Crystal  Case  Theory  Remark  Result
amorphous In-Ga-Zn-O (In:Ga:Zn = 5:1:6)  O atom (of a hydroxyl; neighbours Zn at 1.96 Å (which has 4 O), Ga at 2.15 Å (5 O), In at 2.31 Å (5 O); H at 0.991 Å; 0.99 Å from the defect) at interstitial H (charge -1; as a hydroxyl; nearest metals Ga at 2.4 Å, In at 2.5 Å, Ga at 2.5 Å, Zn at 2.6 Å and Zn at 2.6 Å)  DFT (r2SCAN)  such values missed their lab check; a learned potential made the glass; it may ionize in a larger cell; metals trap two of the electrons, and in HSE06 such forms are almost never as stable as charge +1; includes a lasting rearrangement of the glass  C_Q(¹⁷O) -5.04 MHz; EFG tensor asymmetry 0.55
amorphous InGaZnO4 quenched at 3 K/ps  O atom (bonded to 1 Ga and 3 Zn; 3.26 Å from the defect) at an O vacancy with one H 3.6 Å away (charge -1; as H on metal; the missing O was bonded to 2 In and 1 Zn; the metals nearest to the vacant site are Zn at 1.4 Å, Ga at 1.5 Å, In at 2.4 Å, Zn at 2.9 Å and Zn at 3.5 Å)  HSE06 on r2SCAN geometries  such values missed their lab check; a learned potential made the glass; metals trap two of the electrons, and in HSE06 such forms are almost never as stable as charge +1; the sign means little, as η is near 1  C_Q(¹⁷O) -2.66 MHz
amorphous gallium-zinc oxide (1:5 Ga:Zn)  O atom (bonded to 1 Ga and 2 Zn at 1.87 to 1.95 Å), sample 7, generated by quenching, no defect introduced  HSE06 on r2SCAN geometries  such values missed their lab check; a learned potential made the glass  C_Q(¹⁷O) 4.80 MHz
amorphous In2O3  O atom (bonded to 4 In at 2.10 to 2.49 Å) (the higher in coupling of 2 such), defect-free, quenched sample 6  HSE06 on r2SCAN geometries  such values missed their lab check; a learned potential made the glass  C_Q(¹⁷O) 3.61 MHz